With hybrid DFT (HSE06), we obtain for a substitutional Pt impurity at the Ga site (Pt_Ga) in cubic ordered Ga0.75Al0.25P [P-43m] (ordered alloy) a distance from the Pt atom to its nearest neighbour, P (charge +1) of 2.30 Å, a displacement of the Pt atom from the lattice site (charge +1) of 0.23 Å, a distance from the Pt atom to its nearest neighbour, P (charge 0) of 2.31 Å, a displacement of the Pt atom from the lattice site (charge 0) of 0.20 Å, a distance from the Pt atom to its nearest neighbour, P (charge -1) of 2.32 Å and a displacement of the Pt atom from the lattice site (charge -1) of 0.18 Å.